DFT results

formula & system & functional & remark & in-plane infrared intensity Ix + Iy per cell [km/mol] \\
\hline
SiO2(101) (α-cristobalite, 4.9 single silanols/nm²) & band of the antisymmetric Si-Cl stretch of Cl bonded to Si (2 modes per cell) at the reacting site after the step O-H* + Si(nPr)Cl3 → O-SiCl3* + C3H8, in-plane cell area of 1.6 nm² & GGA-PBEsol & not checked against measurements; the product may have lower forms; rough, from few k-points & 330 \\